When VSn2TaTe5Se3 (No. 6) is calculated with v2-sregTM, the density of states within about 0.4 eV of the Fermi energy is 0.480 states/eV per atom.

When HfTiNi2Cu2Ga2 (P-4m2) is calculated with HISS, the density of states within about 0.4 eV of the Fermi energy is 0.281 states/eV per atom.

When Mn2Ni12AlCd (No. 139) is calculated with r2SCAN meta-GGA, the density of states within about 0.4 eV of the Fermi energy is 0.699 states/eV per atom, the spin polarization ratio near the Fermi energy is -40.93 %, the max. atomic spin moment ms is 3.591 Bohr magnetons and the energy of mixing ΔE_mix (reference states: MnNi6Cd and MnNi6Al, both in space group P4/mmm) is 4.273 meV/atom.

We ran HISS on neutral Hf on the W site (HfW) (site 1 of 2) in ordered Hf0.5Ti0.5WO4 (No. 44) (36-atom simulation cell) and found that its density of states within about 0.4 eV of the Fermi energy is 0.151 states/eV per atom.

We ran HSE06 hybrid DFT on TaRh6Pt5 (Cmmm) and found that its density of states within about 0.4 eV of the Fermi energy is 0.770 states/eV per atom.

When Ge substituting for Ir in Nb3Ir (Pm-3n) (1 in 8) is calculated with DFT (PBEsol), the density of states within about 0.4 eV of the Fermi energy is 0.781 states/eV per atom.

When ordered LaAl2Sn1.5Si0.5 (No. 38) is calculated with DFT (PBEsol), the density of states within about 0.4 eV of the Fermi energy is 0.601 states/eV per atom and the max. Γ phonon freq. (computed cell) is 351.5 1/cm.

When Ta2PdSe6 (No. 12) is calculated with rVV10, the density of states within about 0.4 eV of the Fermi energy is 0.198 states/eV per atom.